{"compound": "In2GeSe", "space_group": "I-42d", "method": "r²SCAN", "formation energy [eV/atom]": -0.34}
{"compound": "CaCuN", "space_group": "P4/mmm", "method": "r²SCAN+rVV10", "formation energy [eV/atom]": -0.60}
{"compound": "RbAuTe2", "space_group": "P4/mbm", "method": "r²SCAN+rVV10", "formation energy [eV/atom]": -0.60}
{"compound": "SrZnB2O5", "space_group": "C2", "method": "HSE", "formation energy [eV/atom]": -2.51}
{"compound": "NbSe5", "space_group": "Cmcm", "method": "vdW-DF3-opt2", "formation energy [eV/atom]": -0.43}
{"compound": "Sc3Te4", "space_group": "R3m", "method": "rev-vdW-DF2", "formation energy [eV/atom]": -1.20}
{"compound": "Ge4Sb2Te7", "space_group": "R-3m", "method": "r²SCAN+D4", "formation energy [eV/atom]": -0.06, "experiment": "formation enthalpy -0.10755 eV/atom (layered tetradymite-like, 298 K, silver-saturated, extrapolated from 455-505 K, EMF of galvanic cells)"}
{"compound": "Ba4Ta2O9", "space_group": "P63/m", "method": "HSE", "formation energy [eV/atom]": -3.06}
{"compound": "AgSCN", "space_group": "R3m", "method": "HSE", "formation energy [eV/atom]": 0.22, "experiment": "AgSCN (C2/c): formation enthalpy 21 kcal/mol"}
{"compound": "YMg4Pd", "space_group": "Pmma", "method": "r²SCAN", "formation energy [eV/atom]": -0.35}
{"compound": "margarosanite (Ca2PbSi3O9)", "method": "r²SCAN", "formation energy [eV/atom]": -2.98}
{"compound": "Sr2OTe", "space_group": "P4/nmm", "method": "HSEsol", "formation energy [eV/atom]": -2.42}